low-density a-InGaZnO4 (ρ = 4.75 g/cm³), H on metal at interstitial H (charge -1) by LAK on r2SCAN geometries (remark: such values missed their lab check, which had only other elements; a learned potential made the glass; some sites aren't minima in HSE06; some sites include a lasting rearrangement of the glass; most sites probably have a lower form) => size of the quadrupole coupling C_Q of ²H (mean over the 7 sites where it's bonded to 1 In) 0.057 MHz, size of the quadrupole coupling C_Q of ²H (mean over the 3 sites where it's bonded to 1 In and 1 Zn) 0.056 MHz